Calculated properties

Crystal; Symmetry; System; Method; Remark; Surface energy γ [J/m²]
tetragonal HgTl2SiTe4; I-42m; (001)-oriented surface, 7.0 Å thick film; r2SCAN; doubtful: it includes the strain energy of another functional's geometry; 0.55
orthorhombic PtTi; Pnma; (001)-oriented surface, 8.2 Å thick film; PBEsol; -; 2.18
cubic ZnNiRuSc; F-43m; (110)-oriented surface, 8.6 Å thick film; BLYP; doubtful: it includes the strain energy of another functional's geometry; 0.96
tetragonal Ga2Co3V; P4/mmm; (101)-oriented surface, 10.4 Å thick film; vdW-DF2; doubtful: it includes the strain energy of another functional's geometry; 1.54
WC-type ZrSe; -; (11-20)-oriented surface, 5.3 Å thick film; LDA; doubtful: it includes the strain energy of another functional's geometry; 1.54
tetragonal GaAuCa2; P4/mmm; (110)-oriented surface, 10.1 Å thick film; HISS+SOC; doubtful: it includes the strain energy of another functional's geometry; 0.61
tetragonal SnPb3Se4; P4/mmm; (110)-oriented surface, 9.1 Å thick film; LDA; doubtful: it includes the strain energy of another functional's geometry; 0.38
trigonal MoTaSi2C4; P3m1; (11-20)-oriented surface, 7.8 Å thick film; r2SCAN; -; 2.15
MnFe3Co2; Cmmm; (010) surface, 11.9 Å film; MEAM (force field); -; 2.23
tetragonal Pt5V4Ti; P4/mmm; (110)-oriented surface, 3.8 Å thick film; r2SCAN; -; 2.50
hexagonal Sr3NBi; P63/mmc; (11-20)-oriented surface, 14.5 Å thick film; HSE06; doubtful: it includes the strain energy of another functional's geometry; 0.67
trigonal Ca4Sr2Ba; P3m1; (11-20)-oriented surface, 6.0 Å thick film; PET-MAD-S 1.6 (machine-learned potential); -; 0.45
rhombohedral GaCu2RhSc4; R-3m; (10-10)-oriented surface, 4.0 Å thick film; HSE06; doubtful: it includes the strain energy of another functional's geometry; 1.55
ScMo2Al4; I4/mmm; (101) surface, 12.3 Å film; r2SCAN; -; 1.88
tetragonal Ni6GeTe2; I4mm; (100)-oriented surface, 3.7 Å thick film; HSEsol; doubtful: it includes the strain energy of another functional's geometry; 1.37
tetragonal VGeO4; I41md; (110)-oriented surface, 6.6 Å thick film; CHGNet 0.3.0 (machine-learned potential); -; 0.51
tetragonal Ta4N5; I4/m; (100)-oriented surface, 3.4 Å thick film; MACE-MPA-0 (machine-learned potential); -; 1.88
L21 AlRh2Mn; -; (110)-oriented surface, 8.4 Å thick film; optB86b-vdW; doubtful: it includes the strain energy of another functional's geometry; 2.39
VCr3; Cmcm; (001) surface, 6.0 Å film; PET-OMat-S (machine-learned potential); -; 3.11
orthorhombic CuSrS2; Cmcm; (001)-oriented surface, 9.0 Å thick film; r2SCAN; -; 0.59
K2Se5; C2/m; (110) surface, 12.3 Å film; PET-MAD-S 1.6 (machine-learned potential); -; 0.16
hexagonal BiK2Rb; P-6m2; (11-20)-oriented surface, 6.2 Å thick film; r2SCAN; -; 0.19
V2MoMn; Fm-3m; (110) surface, 6.2 Å film; optB86b-vdW; doubtful: it includes the strain energy of another functional's geometry; 3.29
LaNiGa; P63/mmc; (11-20) surface, 8.5 Å film; LDA; doubtful: it includes the strain energy of another functional's geometry; 1.32
PdCo2NiGe2; P3m1; (11-20) surface, 6.0 Å film; HSE06; doubtful: it includes the strain energy of another functional's geometry; 1.04
orthorhombic IrPTe; Pbca; (001)-oriented surface, 6.1 Å thick film; HSE06; -; 0.74
tetragonal Ti5Se4; I4/m; (101)-oriented surface, 6.5 Å thick film; PBEsol; -; 1.55
orthorhombic Sc5AsSe4; Immm; (100)-oriented surface, 5.7 Å thick film; rev-vdW-DF2; doubtful: it includes the strain energy of another functional's geometry; 1.13
V2AuS4; Imm2; (110) surface, 6.1 Å film; PET-OMAD-S (machine-learned potential); -; 1.13
AgF3; Pnma; (001) surface, 8.4 Å film; WC; doubtful: it includes the strain energy of another functional's geometry; 0.42
Ni2AgCu5; Pmm2; (110) surface, 4.2 Å film; HSE06; doubtful: it includes the strain energy of another functional's geometry; 1.30
Sc5SbSe4; Immm; (010) surface, 9.7 Å film; MACE-MPA-0 (machine-learned potential); -; 0.75